DFT-PBE predicts that a neutral N vacancy (site 5 of 8) in Si5GeN8 (space group Pm) (28-atom cell) (remark: doubtful) has a net spin moment of the cell of 0.484 μB and a largest spin moment on one atom of 0.069 μB. PET-MAD-S 1.6 (machine-learned potential) gives the indium aluminum antimonide In2Al3Sb5 (space group Imm2, No. 44) a volume of 32 Å³ per atom. DFT-PBE predicts that a (1 0 0)-oriented surface of cesium selenide Cs2Se3 (space group Cmc21, No. 36) (film 16.2 angstroms in thickness) has an ionization potential of 4.4 eV. DFT-PBE gives Sn4ZnMgCd2O12 (space group R3, No. 146) a volume of 13 Å³ per atom. DFT-PBEsol predicts that silver monoxide (space group P42/mmc, No. 131) has a lattice constant a of 3.227 Å, a lattice constant c of 5.477 Å, a density of 7.214 g/cm³, a mean distance to the nearest neighbour of 2.116 Å and a shortest distance between two atoms of 2.116 Å. Experimentally, AgO (P21/c) has a density of 7.4 g/cm³ (pycnometer). DFT-PBEsol predicts that delta-molybdenum mononitride (space group P63mc, No. 186) has a density of states within about 0.4 eV of the Fermi level of 0.407 states/eV per atom. DFT (LDA) gives tetragonal silicon(IV) sulfide(1 1 0) (space group I-42d, No. 122) (film 17.1 angstroms in thickness) an ionization potential of 6.8 eV. DFT-PBEsol gives a 2D slab of GeAsSe a lattice constant a of 5.032 Å, a lattice constant b of 10.18 Å and a height between the outermost atoms of 3.398 Å. DFT-PBE gives hafnium zirconate (space group P21/c, No. 14) a shortest distance between two atoms of 2.100 Å. DFT-PBE gives a (11-20) film of AgCd (about 8 Å thick, with Au for the outermost Ag) a work function of 4.3 eV. DFT-PBE predicts that inverse spinel Mg2SnO4 (space group Imma) has a calculated widest gap near the Fermi level of 2.548 eV and a calculated gap between filled and empty levels of 2.548 eV. DFT-r2SCAN predicts that SiGe (space group P3m1) has a calculated widest gap near the Fermi level of 0.661 eV and a calculated gap between filled and empty levels of 0.661 eV. Experimentally, Si0.5Ge0.5 (alloy, amorphous) has an optical gap of 1.43 eV (film, hydrogenated a-Si,Ge:H, about 50 at.% Ge, magnetron sputtered, Tauc plot). DFT-PBE gives a neutral In vacancy in PdIn (space group P4/mmm) (under +1% of biaxial strain in the (001) plane, 32-atom cell) a mean outward shift of the defect site's first shell of neighbours of 0.088 Å and a largest shift of a host atom of 0.166 Å. DFT-PBEsol predicts that the (0001) surface of Mn3Sn (space group P63/mmc) (4.2 Å film) has a surface energy of 1.9 J/m². DFT-PBEsol gives C substituting for N (next to 1 Si) in ZnSiN2 (space group R3m) (under -1.2% of biaxial strain in the (0001) plane (on the ordered crystal's own axes), 1 in 14) a lattice constant a of 3.022 Å, a lattice constant c of 15.67 Å, a mean distance from the doped site to its nearest neighbour of 1.728 Å and a change in volume per atom of 0.622 %. r²SCAN+rVV10 predicts that a neutral S-on-W antisite defect (next to 3 S and 3 Te) in W2S3Te (space group P3m1, No. 156) (24-atom cell, chemical potentials of the pure elements) (remark: doubtful: it includes the strain energy of another functional's geometry) has a defect formation energy of 4.4 eV.